1. MnNi4 (I4/m): PBEsol average transport spin polarization P (phonon scattering only) 89 %, highest spin polarisation of the phonon-limited conductivity along any direction 91 %, magnitude of the average transport spin polarization (electron–phonon scattering only) 89 %, phonon contribution to the resistivity at room temperature along the best-conducting axis 6.62 μΩ cm
2. zircon-type ScAsO<sub>4</sub> (I4<sub>1</sub>/amd): HSE06 highest principal lattice thermal conductivity at room temperature from the Peierls–Boltzmann equation with the HSE06 hybrid functional 9.93 W/(m K)
3. Ca6CdMnO8 (P4/mmm), (100) surface: r²SCAN+U surface energy per unit area 0.77 J/m^2
4. Tl<sub>6</sub>TeO<sub>12</sub> (R-3): r²SCAN TDDFT absorption depth at 30.4 nm 10.1 nm, TDDFT absorption depth at 58.4 nm 9.0 nm, R(30.4 nm) from TDDFT 1.51 %, R(58.4 nm) from TDDFT 6.8 %, ratio of the absorption depth at 30.4 nm to that at 58.4 nm 1.12
5. Rb<sub>2</sub>AgLuF<sub>6</sub> (P2<sub>1</sub>/c): HSE06 magnetic moment 0.00 μ_B/atom
6. SrO3 (Aea2): rev-vdW-DF2 formation energy per atom -1.56 eV per atom
7. Y<sub>3</sub>MgAl (P4<sub>2</sub>nm): r²SCAN magnetic moment 0.18 μ_B/atom
8. TaSbO4 (Pnna): r²SCAN volumetric mass density 7.42 g/cm^3, energy above the convex hull of competing phases -34 meV per atom, cohesive energy 6.07 eV per atom; vs experiment: TaSbO4 (stibiotantalite, Pna21): density 7.46 g/cm³